compound, case, method, shortest Cl-Ru distance from the solute [Å], Bader charge of the Cl solute [e], Voronoi volume of the Cl solute [Å³]
Cl-decorated (21-31) twin boundary in hcp Ru, "most energetically favourable site, 1 impurity atom per 0.93 nm²", r2SCAN, 2.35, -0.50, 16.6